Computed values

As measured, MgO (Fm-3m) has an electron affinity of 0.85 eV. When the (11-20) surface of h-MgO [P63/mmc] (7.0 Å film) is calculated with HSE06@PBE, the electron affinity χ is 2.09 eV.
When the (0001) surface of Sc2O3 [P-3m1] (5.6 Å film) is calculated with GGA-PBEsol, the electron affinity χ is 3.16 eV.